Computed values

InGaZnO4 in P2/m, Al on Zn's site next to Li on Zn's site, Ga and Zn ordered in rows, charge 0, atom: Li with 5 O at 1.94 to 2.47 Å, part of the defect by r2SCAN meta-GGA → Bader charge of Li (ground state) 0.86 e
m-HfO2, complex formed by nitrogen at the oxygen position and a hydrogen interstitial defect (N_O–H_i), charge +1, spin 1/2, on the O site with 3 Hf at a mean 2.08 Å, about C1 symmetry, nucleus: Hf with 6 O at 2.05 to 2.24 Å and 1 N at 2.17 Å, 2.17 Å from the atom with the most spin by PBEsol on HSE06 geometries (remark: this charge is never the stable one) → net spin on the atom (in its Voronoi cell) -0.008 electrons
pristine Ru(0001), trimethylaluminium adsorbed on a full inhibitor layer of butanethiol (bound by BuSH → C4H9S* + ½ H2; 5.7 per nm²), less one molecule per cell,, surface cell area 1.57 nm², p = 10 Pa by transition-state theory on r2SCAN+rVV10 (remark: not checked against measurements; with estimated vibrations) → log10 of the equilibrium fractional coverage by the intact molecule, ignoring reactions (250 °C) -8.5
dehydrated amorphous SiO2 with strained, exposed Si sites and 1.4 free OH/nm², F atom (in ClF; bonded to Cl) of reacted ClF3 (split into ClFO (with O from the slab, with no bond to the surface) and 2 × F (on Si)), surface coverage 0.69 nm⁻² by HSE06 ΔSCF on r2SCAN+rVV10 geometries (remark: its lab check passed, but had no case like this; one small patch, and a learned potential made the glass; the surface is metastable, as it has a lower form; other products may be lower; less sure, as electrons probably drifted into a level that the hole pulls down) → core-level F 1s binding energy (from the vacuum level of the adsorbate-free surface, calibrated to one measured line) 692.52 eV
lone platinum atom on a free-standing one-layer 1T-TiS2 membrane with one missing S atom in the top face by rev-vdW-DF2 on r2SCAN+rVV10 geometries (remark: the same calculation in r2SCAN+rVV10 missed its lab check) → binding energy (at its deepest site, against the free atom, positive if bound) 5.32 eV, energy relative to the free atom (at the transition state for passing through) -3.50 eV, energy relative to an adatom on the pristine sheet (at its deepest site) -0.66 eV, energy relative to an adatom on the pristine sheet (at the transition state for passing through) 1.16 eV
GaN(0001), with NH2 on three in four of the top Ga atoms and NH3 on the rest, band of the N-H stretch of hydrogen-bonded NH2 bonded to Ga (3 modes per cell), 1.0 nm² cell by rev-vdW-DF2 (remark: not checked against measurements; the slab has an unscreened polarization field) → infrared intensity (per cell, field normal to the surface) 0.0 km/mol
amorphous In-Zn oxide (In:Zn = 1:5), O atom (neighbours Zn at 1.95 Å (which has 4 O), Zn at 2.04 Å (5 O), In at 2.15 Å (5 O), In at 2.24 Å (4 O); 2.93 Å from the defect) at an O vacancy holding one H (charge -1; as H on metal; the missing O was bonded to 3 In; nearest metals In at 2.1 Å, In at 2.1 Å, In at 2.3 Å, In at 3.5 Å and Zn at 3.5 Å) by r2SCAN meta-GGA (remark: not checked against measurements; a learned potential made the glass; it may ionize in a larger cell; metals trap two of the electrons, and in HSE06 such forms are almost never as stable as charge +1; without the cell's charged background, about 0.2 eV higher per unit of positive charge; with the core hole its sign may differ) → initial-state O 1s binding-energy shift (relative to its element's mean in the defect-free film) -0.17 eV, initial-state O 1s binding-energy shift (relative to the same atom without the defect) -0.25 eV
extra Li atom in porous organosilicate glass (SiCOH) with two methyl groups to three Si, mean over the most stable site of each cell by PBEsol on r2SCAN geometries (remark: not checked against measurements; the glass is a bond-switching model) → transition level above valence band (+1/0) 5.19 eV
amorphous SiO2 with one OH group per six Si atoms (Si36O75H6 model), one H2O molecule, lowest-energy site in one cell, centered 2.41 Å from the nearest atom of the pristine glass, shortest contact O–H 1.65 Å by rev-vdW-DF2 on r2SCAN+rVV10 geometries (remark: not checked against measurements; the glass is a bond-switching model) → solution energy (from the free gas, negative if bound) -0.83 eV
reaction Rh(s) + Zn(C2H5)2(g) → RhZn(s) + 3/2 C(s) + 5/2 CH4(g) by rev-vdW-DF2 (remark: this method missed its lab check, putting depositions too far uphill) → electronic reaction energy -3.01 eV, reaction free energy with each gas at 1 bar (200 °C) -3.75 eV, reaction free energy with each gas at 1 bar (300 °C) -3.89 eV, reaction free energy with each gas at 1 bar (400 °C) -4.02 eV
gas-phase reaction Ni(CO)3 → Ni(CO)2 + CO by a collision-limit estimate on PBE0-D3(BJ) (remark: not checked against measurements) → log10 of an upper bound on the high-pressure rate constant in s⁻¹ (200 °C) 2.2, log10 of an upper bound on the high-pressure rate constant in s⁻¹ (300 °C) 5.0, log10 of an upper bound on the high-pressure rate constant in s⁻¹ (400 °C) 6.9
AsH3⁺ + InH3 + 2e⁻ fragmentation channel of gas-phase InH3(AsH3) under electron impact by r2SCAN-D4//ωB97X-D3(BJ) (remark: not checked against measurements) → thermochemical threshold energy at 0 K 10.06 eV